{"compound": "Ba5Al6", "space_group": "P-6m2", "method": "LDA", "density of states within about 0.4 eV of the Fermi level [states/eV per atom]": 0.703}
{"compound": "ZrNi2Cu", "space_group": "I4/mmm", "method": "r²SCAN", "density of states within about 0.4 eV of the Fermi level [states/eV per atom]": 0.414}
{"compound": "epsilon-Fe5Al8", "system": "Au_Al defect (12-fold site), 1 in 16", "method": "MVS", "density of states within about 0.4 eV of the Fermi level [states/eV per atom]": 0.464, "spin polarisation near the Fermi level [%]": -55.84, "largest spin moment on one atom [μB]": 2.412}
{"compound": "WPt6In", "space_group": "P4/mmm", "system": "neutral V_W defect, 32-atom cell", "method": "r2SCAN+SOC", "density of states within about 0.4 eV of the Fermi level [states/eV per atom]": 0.506}
{"compound": "EuPt2Si2", "space_group": "Fmmm", "method": "HISS", "density of states within about 0.4 eV of the Fermi level [states/eV per atom]": 0.357, "largest spin moment on one atom [μB]": 6.928}
{"compound": "Ag2Cu", "space_group": "P3m1", "system": "Pd_Ag defect (site 6 of 6), 1 in 24", "method": "HSEsol", "density of states within about 0.4 eV of the Fermi level [states/eV per atom]": 0.220}
{"compound": "Pt4SSe6Te", "space_group": "P1", "system": "As substituting for S, 1 in 4", "method": "rVV10", "density of states within about 0.4 eV of the Fermi level [states/eV per atom]": 0.308}
{"compound": "TiTaGe", "space_group": "P31m", "system": "neutral V_Ge defect (9-fold site), 27-atom cell", "method": "r2SCAN+SOC", "density of states within about 0.4 eV of the Fermi level [states/eV per atom]": 0.578}